Calculated properties

1. SrCa₂PbTe₂Se₂ [P2/m]: r²SCAN50+SOC (remark: doubtful: it includes the strain energy of another functional's geometry) energy relative to the composition-weighted average of SrCa₂PbTe₄ and SrCa₂PbSe₄ in their P2/m forms 56.83 meV atom⁻¹